DFT results

Within r²SCAN, melt-quenched amorphous ZrO2-Al2O3-HfO2 (24.9 mol% HfO2 and 18.3 mol% Al2O3, balance ZrO2) (remark: a learned potential made the glass) is found to have an εs of 17.2.
amorphous Sn47In40Ga13 oxide was studied in r²SCAN (remark: a learned potential made the glass), where its εs equals 15.1.
Within r²SCAN, amorphous Ta54Si24Zr12Hf10 oxide (remark: a learned potential made the glass) is found to have an εs of 13.1.
Within r²SCAN, melt-quenched amorphous SiO2-Al2O3-MgO (14.9 mol% Al2O3 and 13.8 mol% MgO, balance SiO2) (remark: a learned potential made the glass) is found to have an εs of 5.04.